DFT results

We ran r²SCAN+rVV10 shifted to the HSE06 gap on CsRb2Au3P2 in R-3m, #166 and found that its theoretical optical absorption onset relative to E_g is 0.16 eV, its photon energy at which the direct absorption coefficient reaches 10 μm⁻¹ is 2.46 eV, its direct-transition absorption coefficient α(589 nm) is 1.1 per μm and its theoretical maximum power conversion efficiency of a 0.5 μm thick solar cell from direct absorption is 21.7 %.